DFT results

Crystal & System & Theory & Remark & Ga 1s BE shift (initial state only) vs. mean Ga BE of the defect-free film [eV] & Ga 1s binding energy shift without final-state effects, relative to the same atom in the absence of the defect [eV] \\
\hline
amorphous InGaZnO4 & Ga atom (bonded to 5 O; 3.91 Å from the defect) at an O vacancy (charge 0; the missing O was bonded to 2 In, 1 Ga and 1 Zn; nearest metals In at 2.0 Å, In at 2.1 Å, Ga at 2.4 Å, Zn at 2.4 Å and In at 3.2 Å) & DFT (r2SCAN) & not checked against measurements; a learned potential made the glass; with the core hole its sign may differ & -0.16 & -0.11 \\
amorphous-phase Ga₂O₃ & Ga atom (neighbours O at 1.79, 1.85, 1.94 and 2.07 Å; nearest metal Ga at 3.01 Å; 2.43 Å from the defect) at an O vacancy (charge +2; the missing O was bonded to 3 Ga; nearest metals Ga at 2.4 Å, Ga at 2.5 Å, Ga at 2.6 Å, Ga at 3.5 Å and Ga at 3.5 Å) & DFT (r2SCAN) & not checked against measurements; a learned potential made the glass; includes a lasting rearrangement of the glass; without the cell's charged background, about 0.2 eV higher per unit of positive charge; with the core hole its sign may differ & 1.18 & 0.79 \\
amorphous indium-gallium oxide (1:2 In:Ga) & Ga atom (with a share of the trapped electrons; neighbours O at 1.86, 1.87 and 1.90 Å; nearest metal Ga at 2.42 Å; 2.09 Å from the defect) at an O vacancy (charge 0; the missing O was bonded to 4 Ga; nearest metals Ga at 1.8 Å, Ga at 2.1 Å, Ga at 2.3 Å, Ga at 2.3 Å and Ga at 3.2 Å) & DFT (r2SCAN) & not checked against measurements; a learned potential made the glass; with the core hole its sign may differ & -0.11 & -0.06 \\
amorphous In-Ga-Zn oxide (In:Ga:Zn = 1:3:2) & Ga atom (with a share of the trapped electrons; neighbours O at 1.84, 1.85 and 1.89 Å; nearest metal Ga at 2.87 Å; 1.67 Å from the defect) at an O vacancy (charge 0; the missing O was bonded to 2 Ga and 1 Zn; nearest metals Ga at 1.6 Å, Ga at 1.7 Å, Zn at 1.8 Å, Ga at 3.7 Å and Zn at 3.9 Å) & DFT (r2SCAN) & not checked against measurements; a learned potential made the glass; with the core hole its sign may differ & 0.20 & 0.45 \\
amorphous InGaZnO_x (In/Ga/Zn molar ratio 10/1/1) & Ga atom (bonded to 4 O and 1 H; to 5 O without the defect; 1.75 Å from the defect) at an O vacancy holding two H (charge 0; as two H on metals; the missing O was bonded to 2 In, 1 Ga and 1 Zn; nearest metals Ga at 2.2 Å, Zn at 2.2 Å, In at 2.2 Å, In at 2.3 Å and In at 3.6 Å) & DFT (r2SCAN) & not checked against measurements; a learned potential made the glass; with the core hole its sign may differ & -0.07 & 0.04 \\
amorphous indium-gallium oxide (1:5 In:Ga) & Ga atom (bonded to 4 O; 3.42 Å from the defect) at interstitial H (charge -1; as H on metal; nearest metals Ga at 1.6 Å, Ga at 2.6 Å, Ga at 3.1 Å, Ga at 3.2 Å and Ga at 3.3 Å) & DFT (r2SCAN) & not checked against measurements; a learned potential made the glass; usually not the lowest form at this charge; without the cell's charged background, about 0.2 eV higher per unit of positive charge; with the core hole its sign may differ & -0.56 & -0.09 \\